PBEsol on rescaled r2SCAN geometries gives one C atom captured by the W monovacancy in WN [Pm-3m] (remark: not checked against measurements) a base-10 logarithm of the number of vacancies per host atom needed to bind half of the carbon atoms at 100 °C of -14.4, a base-10 logarithm of the number of vacancies per host atom needed to bind half of the carbon atoms at 400 °C of -8.4 and a base-10 logarithm of the number of vacancies per host atom needed to bind half of the carbon atoms at 800 °C of -5.7.
PBEsol on rescaled r2SCAN geometries predicts that one C atom captured by the Ti monovacancy in TiN [Fm-3m] (remark: not checked against measurements) has a base-10 logarithm of the number of vacancies per host atom needed to bind half of the carbon atoms at 100 °C of -17.1, a base-10 logarithm of the number of vacancies per host atom needed to bind half of the carbon atoms at 400 °C of -9.5 and a base-10 logarithm of the number of vacancies per host atom needed to bind half of the carbon atoms at 800 °C of -5.9.
DFT-r2SCAN predicts that one C atom captured by the N monovacancy in TiAlN2 [I41/amd] (remark: not checked against measurements) has a base-10 logarithm of the number of vacancies per host atom needed to bind half of the carbon atoms at 100 °C of -91.7, a base-10 logarithm of the number of vacancies per host atom needed to bind half of the carbon atoms at 400 °C of -50.8 and a base-10 logarithm of the number of vacancies per host atom needed to bind half of the carbon atoms at 800 °C of -31.8.